- K3Mg2MnF9 in P-3m1: r²SCAN+U DOS effective mass md* of the conduction band 0.34 m0, effective density of states at the conduction band edge at room temperature 4.9e+18 cm^-3, energy separation to the next conduction band of the same spin 2.86 eV, opposite-spin CB edge relative to the overall CB minimum 0.34 eV, effective hole mass 18 m0, mdh* 21 m0